* Sc-Fe-Sn compound Sc2Fe3Sn in P6_3/mmc, no. 194: DFT (r2SCAN) colour parameter L* 77, colour parameter a* 1, b* 1, metric chroma C*_ab 1
* Rh2PdSb in P4/mmm: DFT (r2SCAN) spectral width of the hyperbolic regime 0.00 eV, mean ε2 over 800–2500 nm (interband only, no Drude term) 43
* Ta-Ru-Rh compound Ta5Ru6Rh in Immm, no. 71: DFT (r2SCAN) incompressibility 274 GPa
* half-Heusler TmPtSb: DFT (r2SCAN) shear modulus G 56.7 GPa, E-modulus 146 GPa, ν 0.29, density ρ 11.7 g/cm^3, bulk modulus B 114 GPa, universal elastic anisotropy (A_U) 0.02
* Sc2Pt4Si3 (scandium platinum silicide) in Cmce, no. 64: DFT (r2SCAN) electric field gradient (EFG) V_zz at scandium nuclei -2.03 ×10²¹ V/m², η of the EFG at Sc 0.30, abs(C_Q) for Sc 10.8 MHz, highest zero-field quadrupole resonance frequency of the Sc nuclei 2.30 MHz
* V2Pd4Au3 in C2/m: DFT (r2SCAN) stiffness coefficient c11 278 GPa, stiffness coefficient c12 107 GPa, stiffness coefficient c13 128 GPa, stiffness coefficient c22 234 GPa, stiffness coefficient c23 131 GPa, stiffness coefficient c33 230 GPa
* K2Pt(CN)6 in P-31m, no. 162: DFT (r2SCAN) average partial charge on potassium by Bader partitioning 0.90 e, average partial charge on platinum by Bader partitioning 1.07 e, average partial charge on carbon by Bader partitioning 0.91 e, average partial charge on nitrogen by Bader partitioning -1.39 e
* SrSn3Cl8 (strontium tin chloride) in Pm-3m, no. 221: r2SCAN+rVV10 5s-projected electron count per Sn site in the occupied bands 2.0, DOS-weighted average of E − E_VBM over occupied Sn 5s states -4.44 eV, 5p-projected electron count per Sn site in the occupied bands 1.2, 3p-projected electron count per Cl site in the occupied bands 5.5, DOS-weighted average of E − E_VBM over occupied Cl 3p states -2.31 eV
* Cs2Hg3I8 (cesium mercury iodide) in Cm, no. 8: r2SCAN+rVV10 electron band mass 0.41 m_0
* Sr-Zn-In-Sn compound Sr2Zn3InSn4 in P-4m2, no. 115: DFT (r2SCAN) 5s-projected electron count per Sn site in the occupied bands 1.6, Sn 5s-band center vs. E_F (occupied states) -7.63 eV, 5p-projected electron count per Sn site in the occupied bands 3.5, Sn 5p-band center vs. E_F (occupied states) -2.93 eV
* C12H10ClF3O3 in P-1, no. 2: r2SCAN+rVV10 effective electron mass along a direction 3° from [010] 9.3 m_0
* CrSbF10 in P2_1/c, no. 14: r2SCAN+U+rVV10 bulk/shear modulus ratio 1.42, v_l 2.93 km/s, transverse sound velocity 1.77 km/s, average acoustic velocity 1.95 km/s, T_Debye 248 K, lower limit of lattice thermal conductivity 0.65 W/(m·K)
* C5H4CuNS in C2/c: r2SCAN+rVV10 m_h* at 5° from [10−1] 2.7 m_0, effective mass of holes in the b direction 4.1 m_0, effective hole mass along a direction tilted 24° from the normal to the a–b plane 4.2 m_0
* Au-Zn-Ga compound Au6ZnGa2 in C2/m, no. 12: DFT (r2SCAN) spectral width of the hyperbolic regime 0.00 eV, mean ε2 over 800–2500 nm (interband only, no Drude term) 64
* MgGa2Te2Se2 in P1, no. 1: r2SCAN with spin–orbit coupling VB spin splitting 10 meV, spin-splitting parameter α of the valence band 0.24 eV Å, conduction-band spin splitting Δ_c 6 meV, CB spin-splitting coefficient α 0.28 eV Å
* Y2Te5O13 in P-1, no. 2: r2SCAN+rVV10 stiffness coefficient c45 2.5 GPa, stiffness coefficient c46 2.0 GPa, stiffness coefficient c56 -2.9 GPa
* CsLiPbCl6 (cesium lithium lead chloride) in P312, no. 149: r2SCAN+rVV10 electron density-of-states effective mass 1.6 m_0, conduction-band effective DOS at room temperature 5.2e+19 cm^-3, energy offset of the second conduction band from the first 4.53 eV, hole eff. mass 8.5 m_0, hole density-of-states effective mass 24 m_0, 300 K effective density of valence-band states N_V 2.9e+21 cm^-3
* Sc-Ta-Ru compound ScTa4Ru5 in P4/mmm, no. 123: DFT (r2SCAN) 3d-projected electron count per Sc site in the occupied bands 1.8, Sc 3d-band center vs. E_F (occupied states) -2.76 eV, 5d-projected electron count per Ta site in the occupied bands 3.8, Ta 5d-band center vs. E_F (occupied states) -3.76 eV, 4d-projected electron count per Ru site in the occupied bands 7.3, Ru 4d-band center vs. E_F (occupied states) -3.53 eV
* Fe-Rh compound Fe3Rh2 in I4/mmm, no. 139: DFT (r2SCAN) magnetic moment 2.28 μB/atom [expt.: Fe0.6Rh0.4 (alloy): saturation moment per atom = 2.26 μB (0 K)]
* Tb7MnI12 (terbium manganese iodide) in R-3, no. 148: r2SCAN+rVV10 shear modulus G 14.7 GPa, E-modulus 36.2 GPa, ν 0.23, density ρ 6.10 g/cm^3, bulk modulus B 22.0 GPa, universal elastic anisotropy (A_U) 0.28
* Tb-Co-Al compound Tb2Co2Al in Immm, no. 71: DFT (r2SCAN) cell volume per atom 18.8 Å³ per atom
* Li3DyY2S6 (lithium dysprosium yttrium sulfide) in C2/m, no. 12: r2SCAN shifted to the HSE06 gap (remark: 4f levels left out) direct optical absorption onset E_onset at 1 μm⁻¹ 3.91 eV, theoretical absorption onset relative to the band gap 1.03 eV, direct optical absorption onset E_onset at 10 μm⁻¹ 3.96 eV, optical absorption coefficient for vertical transitions at a wavelength of 589 nm 0.00 per μm, ideal solar cell efficiency for a 0.5 μm thick absorber with direct absorption only 0.1 %
* Ba-Cu-Ga compound BaCu2Ga3 in P6/mmm, no. 191: DFT (r2SCAN) shortest Cu–Ga bond length 2.63 Å, shortest Ba–Cu bond length 3.24 Å
* BaAs2O6 in C2/c, no. 15: DFT (r2SCAN) pressure coefficient of the band gap dE_g/dP 27.3 meV/GPa, theoretical change in band gap per unit volumetric strain -1.80 eV, theoretical volume deformation potential of the minimum direct band gap -1.80 eV, bulk modulus B 65.8 GPa
* RbLi4Ag3Cl12 in Im-3: DFT (r2SCAN) magnetic moment 0.10 μB/atom
* Ca4PuSe5 in I4/mmm: r2SCAN+rVV10 plasma frequency ω_p 0.94 eV, root mean square (RMS) electron velocity on the Fermi surface 2.38 ×10⁵ m/s, figure of merit ρ_0λ 140 ×10⁻¹⁶ Ω m², min. plasma freq. 0.19 eV, maximum Drude plasma frequency 1.14 eV, ρλ product along the best axis 94.5 ×10⁻¹⁶ Ω m²
* Ba2GaAsTe5 in Pnma, no. 62: r2SCAN+rVV10 electron density-of-states effective mass 0.70 m_0, conduction-band effective DOS at room temperature 1.5e+19 cm^-3, energy offset of the second conduction band from the first 0.00 eV, hole eff. mass 2.8 m_0, hole density-of-states effective mass 6.9 m_0, 300 K effective density of valence-band states N_V 4.6e+20 cm^-3
* BaH2Te2O8 in P2_1/c, no. 14: DFT (r2SCAN) ΔH_f -1.46 eV/atom
* ZrRu5Ga4 in P4/mmm: DFT (r2SCAN) magnetic moment 0.08 μB/atom
* KCdCo2Br8 in P1: r2SCAN+U+rVV10 shortest Co–Br bond length 2.39 Å, shortest Cd–Br bond length 2.71 Å, shortest K–Br bond length 3.26 Å
* AgBiCu2F8 (silver bismuth copper fluoride) in I422, no. 97: DFT (r2SCAN) electron density-of-states effective mass 14 m_0, conduction-band effective DOS at room temperature 1.4e+21 cm^-3, separation between the lowest conduction band and the next one of the same spin 0.00 eV, hole density-of-states effective mass 39 m_0, 300 K effective density of valence-band states N_V 6.1e+21 cm^-3, E(VB) − E(VB−1) in the spin channel of the valence-band maximum 0.00 eV
* CaHfSb2 (calcium hafnium antimonide) in R-3m, no. 166, 121Sb Mössbauer spectrum: r2SCAN+rVV10 Sb isomer shift δ (vs. InSb) 1.35 mm/s, Sb quadrupole coupling constant 1.35 mm/s, electric field gradient (EFG) V_zz at antimony nuclei -3.09 ×10²¹ V/m², η of the EFG at Sb 0.00